Simulation summary

V$_2$MoO$_8$ in Cmm2 (uniaxially strained by -2.25% along [010], zero transverse strain) was studied in GW (G0W0@HSE06), where its calculated E$_g$ (direct) equals 3.077 eV. Cs$_3$SO$_4$F in P$\bar{4}$3m was studied in mBJ, where its CBM effective mass equals 0.99 m0. ZrMoS$_4$ in R3m was studied in DFT (LDA), where its near-Fermi-level density of states (DOS, window half-width ≈ 0.2 eV) equals 0.321 states/eV per atom. Within DFT-HSE06, MgSb$_2$ in I4$_1$22 is found to have an E$_f$ of -0.3 eV atom⁻¹. GaB$_3$P$_4$ in Cm was studied in DFT-PBEsol, where its longitudinal acoustic velocity (polycrystalline average) equals 9.046 km s⁻¹, its S-wave velocity of the polycrystalline material equals 5.643 km s⁻¹ and its Debye temperature from elastic constants equals 777.5 K. Within DFT-PBEsol, Cu2Fe2Te3S in C2 (remark: not the ground state) is found to have a net magnetic moment μ of 0.6 Bohr magnetons per atom. ordered PbS$_{0.8}$Te$_{0.2}$ in R$\bar{3}$m ((11$\bar{2}$0) biaxial strain, ε = +1%) was studied in DFT-r2SCAN, where its wavenumber of the lowest-lying optical phonon at the Brillouin zone centre (negative if imaginary) equals -37.33 cm⁻¹. Within rVV10, OsTlOCl$_4$ in C2/m (+3% biaxial (100) strain at constant perpendicular cell length) is found to have a wavenumber of the lowest-lying optical phonon at the Brillouin zone centre (negative if imaginary) of 32.35 cm⁻¹. Within DFT-r2SCAN, Cu$_5$Sn in R32 is found to have a phonon-limited basal-plane resistivity at room temperature of 7.510 uOhm cm, a phonon-induced electrical resistivity in the c direction at room temperature of 7.596 uOhm cm, an electron-phonon coupling strength λ of 0.309 and a mean free path l$_e$ of conduction electrons at room temperature of 15.09 nm. Experimentally, Cu5Sn (phase not stated) has a resistivity of 27.5 μΩ cm (298 K). Within HSE12s, BiTe$_2$ in C2/m is found to have a calculated E$_g$ (direct) of 0.797 eV. Sc$_3$RuPt$_2$ in P4/mmm was studied in DFT-HSE06 (remark: doubtful: it includes the strain energy of another functional's geometry), where its E$_f$ equals -1.2 eV atom⁻¹. Within DFT-PBEsol, CaZn2Ge2 in C2/m (remark: doubtful) is found to have a direction-averaged Drude plasma frequency of 2.298 eV. ThSi2-type barium digermanide in I4$_1$/amd was studied in SCAN, where its near-Fermi-level density of states (DOS, window half-width ≈ 0.2 eV) equals 0.369 states/eV per atom. Within DFT-HSE06, Ta$_6$Zn$_2$AlIn$_3$ in I4mm is found to have an E$_f$ of 0.0 eV atom⁻¹. Within DFT-r2SCAN, Ta2Ru6Al3Zn in I4mm (remark: doubtful) is found to have a ΔE$_{mix}$ vs. P4/mmm TaRu$_3$Al$_2$ and P4/mmm TaRu$_3$Zn$_2$ of 7.007 meV per atom. In$_6$PAs$_4$Sb in P3m1 was studied in TPSSh, where its calculated band-gap energy equals 0.3 eV. InSbS$_3$ in Cmc2$_1$ (uniaxial [010] strain of +2.4%) was studied in r²SCAN+D3(BJ) (remark: without LO-TO splitting), where its highest Γ-point phonon frequency equals 320 cm⁻¹. Within DFT-PBEsol, Mg$_3$TaPd$_4$ in P4/mmm is found to have an electrical resistivity at 300 K of 13 uOhm cm. Within DFT-r2SCAN, CdHg2S3 in Imm2 is found to have a crystal density of 6.537 g/cm3, an average nearest-neighbor distance ⟨d$_{NN}$⟩ of 2.551 Å, an a-axis lattice constant of 4.185 Å, a lattice parameter b of 12.54 Å, a length of lattice vector c of 5.903 Å and an average distance from the Cd site to its 4 nearest neighbors of 2.545 Å. Zr$_3$Pd$_4$BiAs$_3$ in I222 was studied in DFT-PBEsol, where its bulk modulus B equals 115 GPa. Within TPSS, hcp nickel is found to have a calculated band-gap energy of 0.0 eV. Experiment gives Ni (phase not stated) a band gap of 0 eV (a metal, no gap). SrIrNiZn in R3m was studied in DFT-PBEsol (remark: without LO-TO splitting), where its highest Γ-point phonon frequency equals 251 cm⁻¹. Within mTASK, Li$_2$S (lithium sulfide) in Pnma ((100) biaxial strain, ε = -1.5%) is found to have a calculated band-gap energy of 6.2 eV. CS$_2$ (carbon disulfide) in Cmce (pressurized to 6 GPa) was studied in HSE06+D3, where its largest C–ligand distance in the first coordination shell equals 1.537 Å and its volumetric strain equals -35.74 %.